DFT results

compound, space group, theory, result
HfNi5As, P4/mmm, r²SCAN, states at Fermi level with spin-orbit coupling 0.55 per eV per atom
Zr4MnBi2, "I4/mcm, No. 140", r²SCAN, states at Fermi level with spin-orbit coupling 0.41 per eV per atom
W3Pt11, "Amm2, No. 38", r²SCAN, states at Fermi level with spin-orbit coupling 0.67 per eV per atom; cohesive energy with spin-orbit coupling 5.90 eV/atom
Ti4WIr5, "P4/mmm, No. 123", r²SCAN, states at Fermi level with spin-orbit coupling 0.81 per eV per atom; cohesive energy with spin-orbit coupling 6.58 eV/atom
MgTaCoIr, "F-43m, No. 216", r²SCAN, states at Fermi level with spin-orbit coupling 0.31 per eV per atom; cohesive energy with spin-orbit coupling 5.52 eV/atom
Au2MnAl, "Fm-3m, No. 225", r²SCAN, states at Fermi level with spin-orbit coupling 0.34 per eV per atom
Ce2Ir2Pb, "P4/mbm, No. 127", r²SCAN, states at Fermi level with spin-orbit coupling 0.88 per eV per atom
Mg4CuAu, "I422, No. 97", r²SCAN, states at Fermi level with spin-orbit coupling 0.34 per eV per atom